Ge_Al (site 2 of 2) in Al3InSc2N6 (P-3m1) (1-in-12 replacement) was studied in HSE06 (remark: doubtful: it includes the strain energy of another functional's geometry), where its substitution energy equals 4.26 eV.
Fe_Rh in rhodium triarsenide (Im-3) (1-in-8 replacement) was studied in MACE-MPA-0 (machine-learned potential), where its substitution energy equals 1.18 eV.
Ge_Sb in AgKCsSb (P21/m) (1-in-8 replacement) was studied in r2SCAN, where its substitution energy equals 1.83 eV.
Within r2SCAN, S_Se (site 1 of 2) in scandium monoselenide (P63/mmc) (1-in-16 replacement) is found to have a substitution energy of -0.80 eV.
P_As (site 6 of 6) in GaIn5As6 (P3m1) (1-in-18 replacement) was studied in LDA (remark: doubtful: it includes the strain energy of another functional's geometry), where its substitution energy equals -0.05 eV.
Hf_Mn in manganese aluminum (Pm-3m) (1-in-16 replacement) was studied in r2SCAN, where its substitution energy equals 0.72 eV.
Within PBEsol, As substituting for S (site 2 of 2) in Cu2HgSnS3Te (Cm) (1 in 12) is found to have a substitution energy of 0.93 eV.
Within r2SCAN+SOC, Sb_Bi in Bi2Sr2O5 (P21/c) (1-in-8 replacement) (remark: doubtful: it includes the strain energy of another functional's geometry) is found to have a substitution energy of -0.94 eV.
La substituting for Y (8-fold site) in Y5Ge3 (P63/mcm) (1 in 20) was studied in PET-OMAD-S (machine-learned potential), where its substitution energy equals 0.65 eV.
Within r2SCAN+rVV10, Nb substituting for Cr in Ta2CrC3 (P-3m1) (1 in 8) (remark: doubtful: it includes the strain energy of another functional's geometry) is found to have a substitution energy of -1.28 eV.
Zn_Fe in FeV3Nb2 (R-3m) (1-in-4 replacement) was studied in HSE06 (remark: doubtful: it includes the strain energy of another functional's geometry), where its substitution energy equals -0.22 eV.
Within PET-MAD-S 1.6 (machine-learned potential), W_Nb in NbAsTe (C2/m) (1-in-10 replacement) is found to have a substitution energy of 2.13 eV.
Within PBEsol, O substituting for N (site 2 of 2) in Nb8CN3 (P-3m1) (1 in 12) is found to have a substitution energy of -0.47 eV.
Se substituting for O (4-fold site) in Mg2BiPO6 (Cmcm) (1 in 24) was studied in WC (remark: doubtful: it includes the strain energy of another functional's geometry), where its substitution energy equals 4.62 eV.
Ga_Zn (site 2 of 4) in Zn4Hg3Te7 (P1) (1-in-8 replacement) was studied in r2SCAN+D3(BJ)-ATM (remark: doubtful), where its substitution energy equals 1.05 eV.
Within HSE06, Ag substituting for Pt in PtCoO2 (R-3m) (1 in 7) (remark: doubtful: it includes the strain energy of another functional's geometry) is found to have a substitution energy of 1.15 eV.